First-principles data

compound	case	method	max. harmonic vib. freq. [1/cm]
[Ge(C2H3O2)2(OH)4]²⁻ anion in water	octahedral, singlet, ligand bound by 2 carboxyl O; ligand, in any protonation state: acetate	B3LYP-D4/C-PCM with no outer waters	3813
aqueous [Ce(H2PO2)(H2O)7]²⁺ ion	dodecahedral, doublet, ligand bound by 1 O; ligand, in any protonation state: hypophosphite	B3LYP-D4/C-PCM with no outer waters	3840
aqueous [Ce(C6H8N3O2)(H2O)7]²⁺ ion	tricapped trigonal prismatic, doublet, ligand bound by 1 amine N and 1 carboxyl O, protonated at ring N; ligand, in any protonation state: L-histidinate	B3LYP-D4/C-PCM with no outer waters	3842
aqueous species Cu(H2PO4)2(H2O)⁻	trigonal planar, singlet, ligand bound by 2 phosphoryl O, protonated at phosphoryl O ×4; ligand, in any protonation state: phosphate	B3LYP-D4/C-PCM with no outer waters	3832
[Pb(SO4)2(H2O)3]²⁻ anion in water	roughly square pyramidal, singlet, ligand bound by 2 sulfuryl O; ligand, in any protonation state: sulfate	B3LYP-D4/C-PCM with no outer waters	3806
aqueous [TaO(C2H3O2)(OH)4]²⁻	distorted octahedral, singlet, ligand bound by 1 carboxyl O; ligand, in any protonation state: acetate	B3LYP-D4/C-PCM with no outer waters	3824
aqueous species FeCl2(OH)(H2O)2⁻	trigonal bipyramidal, quintet	B3LYP-D4/C-PCM with no outer waters	3817
aqueous [Ni(NH3)3(H2O)3]³⁺ ion	octahedral structure, 2S + 1 = 2	B3LYP-D4/C-PCM with no outer waters	3806
[RuO2(C2O4)(H2O)]⁰(aq)	trigonal bipyramidal, triplet, ligand bound by 2 carboxyl O; ligand, in any protonation state: oxalate	B3LYP-D4/C-PCM with no outer waters	3760
aqueous species Ge(C6H4NO2)(OH)4⁻	octahedral, singlet, ligand bound by 1 carboxyl O and 1 ring N; ligand, in any protonation state: picolinate	B3LYP-D4/C-PCM with no outer waters	3808
aqueous-phase [Mn(C2H7O7P2)(H2O)4]+	octahedral, sextet, ligand bound by 2 phosphoryl O, protonated at alcohol O and phosphoryl O ×3; ligand, in any protonation state: 1-hydroxyethane-1,1-diphosphonate	B3LYP-D4/C-PCM with no outer waters	3834
[WO2F4]³⁻ in aqueous solution	distorted octahedral, S = 1/2	B3LYP-D4/C-PCM with no outer waters	832